First-principles data

r2SCAN predicts that Na<sub>2</sub>ZrS<sub>3</sub> (C2/m) has a calculated band gap E<sub>g</sub> of 2.17 eV. r2SCAN gives KLiP<sub>2</sub>O<sub>6</sub> (C2/c) a bulk modulus of 37 GPa. r2SCAN predicts that Li<sub>2</sub>In<sub>5</sub> (C2/m) has a resistivity ρ at 300 K of 16.0 μΩ-cm. r2SCANh gives Rb2Mo3O10 (C2/c) an ε<sub>∞</sub> of 2.96, a min ω<sub>opt</sub>(Γ) of 37 cm-1 and a maximum zone-center phonon frequency with LO-TO splitting of 1010 cm-1. r2SCAN+U+rVV10 predicts that Ca<sub>2</sub>MgCl<sub>6</sub> (C2/m) (temperature: 300) has a κ<sub>L</sub> along c at 300 K (r2SCAN+U, phonon BTE) of 1.79 W/(m K). r2SCAN predicts that Ta<sub>4</sub>FeGa (P3m1) has a net spin moment of 0.00 Bohr magnetons per atom. HSE06 gives Sr2HoMoO6 (P21/c) (remark: 4f levels left out) a calculated band gap E<sub>g</sub> of 1.29 eV. HSE06 gives B-Nb2O5 (C2/c) a net spin moment of 0.00 Bohr magnetons per atom. r2SCAN gives Y<sub>2</sub>Mo<sub>2</sub>Si<sub>2</sub>C (C2/m) a formation energy per atom of -0.67 eV per atom. HSE06+D3 gives HgZnGe<sub>2</sub>As<sub>4</sub> (I-4) (temperature: 300) a lattice thermal conductivity along the c axis at 300 K (BTE, HSE06) of 5.35 W/(m K). HSE06 with spin-orbit coupling where it matters, over all directions gives SiSe (Cmc21) an average electron effective mass of 0.39 m_e. Boltzmann equation in r2SCAN+rVV10 gives GaSiS<sub>3</sub> (P-31m) a Wigner coherence term as a fraction of the total lattice thermal conductivity at 300 K (r2SCAN, Boltzmann transport) of 6.69 %, a r2SCAN+rVV10 anisotropy ratio (max/min) of the lattice thermal conductivity at 300 K of 2.71, a lattice thermal conductivity along the least conductive direction at 300 K (BTE, r2SCAN) of 1.63 W/(m K), a mean relative phonon linewidth at 300 K (dispersion-corrected r2SCAN) of 3.5 % and a direction-averaged lattice contribution to the thermal conductivity at 300 K from Boltzmann transport theory at the r2SCAN level of 3.50 W/(m K).